We ran HSE on V_O near the interface of SiO2 and Si3N4, with SiO2 on top (site in the amorphous SiO2 film, 1.5 Å off interface 1, CN = 2 (Si), electron chemical potential at the a-Si3N4 VBM, with respect to O2 molecules) (remark: one site in one model; the carrier is trapped on other atoms nearby; not checked against measurements) and found that its defect formation energy E_f for q = +1 is 5.89 eV.
When antipolar orthorhombic (Pbca) ZrO2 with Mg on 3.12% of the cation sites and compensating vacancies on 1.56% of the O sites (clamped to the polar phase's (111) plane at -3% biaxial strain, in its own lowest orientation, one quasi-random Zr31MgO63 cell) is calculated with r²SCAN+rVV10, the mean atomic charge of Mg from Bader analysis is 1.76 e, the mean atomic charge of Zr from Bader analysis is 2.68 e and the mean atomic charge of O from Bader analysis is -1.35 e.